Computed values

Task: estimate the DFT (PBEsol) result for MgCd2Zn3O6 (Cm) (+2.4% biaxial strain in the (100) plane).
Answer: volume per atom 13.4 Å³/atom

Q: What does EAM (force field) give for FeCuPdNi (Pmm2, No. 25)?
A: The volume per atom is 12.5 Å³/atom.

Q: What does DFT (PBE) give for GeSi2O6 (C2) (+2.4% uniaxial strain along [100])?
A: The volume per atom is 13.9 Å³/atom.

Task: estimate the revPBE result for a sheet of Pb2SSe (+2% biaxial strain in its plane).
Answer: calculated band gap Eg 1.58 eV